{"compound": "VW2GeSi5", "space_group": "No. 42", "method": "PBEsol", "lattice parameter along the a axis [Å]": 4.520, "b-axis lattice constant [Å]": 13.57, "c [Å]": 7.849, "ρ_calc [g/cc]": 8.717, "avg. NN distance r_NN [Å]": 2.581, "min. internuclear distance [Å]": 2.569}